Computed values

compound	case	theory	remark	stable charge with the Fermi level at the VBM of 4H-SiC [e]	stable charge with the Fermi level at the CBM of 4H-SiC [e]
substitutional Si on the C site near the SiO2/4H-SiC(11-20) interface	0.5 Å into the 4H-SiC from interface 1, at a site bonded to 4 Si	HSE06	one site in one model; shallow levels aren't counted; includes a wider rearrangement of the stack; involves a charge that breaks a bond of the interface's own	2	-2